We ran HSE06-D3(BJ)//r2SCAN+rVV10 with a CCSD(T) cluster correction on the etch step (*O)3SiF + H(g) → (*O)2SiHF + *O• (H• breaking the Si-O back bond, from the Si side) on α-cristobalite SiO2(101) with 4.9 F per nm² (1.63 nm² cell) (remark: this method missed its lab check on barriers; a lower path may exist; semilocal DFT tends to lower or remove radicals' barriers; the saddle may be that of another motion) and found that its activation barrier (from the adsorbed state) is 2.05 eV and its overall barrier (largest rise from any state to a later one) is 2.05 eV.